Simulation summary

* monoclinic-phase ZrO₂ (P21/c) with 3.12% of anion sites occupied by N and 3.12% by F, fully relaxed Zr₃₂O₆₀N₂F₂ supercell: HSE06 on r2SCAN+rVV10 geometries (remark: not checked against measurements) ΔE vs. Pca2_1 -70.2 meV per formula unit